{"compound": "Cu(111) surface carrying 18.2 adsorbed bromine atoms per nm², with no termination before adsorption", "system": "0.66 nm² surface cell", "method": "r2SCAN+rVV10", "remark": "a lower structure may exist; a rebuilt layer, which a real surface needn't reach; from a provisional projection", "post-modification mean ICOHP of intact back-bonds to Cu, for lifted surface Cu bonded to 3 added Br [eV]": -0.39}